Simulation summary

In experiments on BaSO4 (Pnma), the static permittivity is 12.25 (principal axis II).
Q: What does PBEsol give for barium sulfate (space group Cmcm, orthorhombic)?
A: The static ε_r is 7.1.